First-principles data

amorphous InGaZnO4 (a-InGaZnO4), 13 non-hydroxyl O atoms (those within 4 Å of the defect) at interstitial H (charge +1; as a hydroxyl; nearest metals Zn at 2.2 Å, In at 2.6 Å, Ga at 2.7 Å, In at 2.8 Å and Ga at 2.9 Å); r²SCAN (remark: not checked against measurements; a learned potential made the glass; without the cell's charged background, about 0.2 eV higher per unit of positive charge); initial-state ⟨EB(defect) − EB(no defect)⟩ for the O 1s level of the same atoms -0.01 eV